{"compound": "MgYCa2", "space_group": "#99", "method": "r2SCAN meta-GGA", "states at the Fermi level per eV per atom of its element (Ca 3d)": 0.62, "states at the Fermi level per eV per atom of its element (Y 4d)": 1.36}
{"compound": "Pd3CrSr2As4", "space_group": "#115", "method": "r2SCAN meta-GGA", "shear modulus [GPa]": 28.1, "Young's modulus [GPa]": 76.1, "Poisson ratio": 0.35, "density [g/cm³]": 6.98, "hydrostatic bulk modulus [GPa]": 86.5, "universal anisotropy index": 0.43}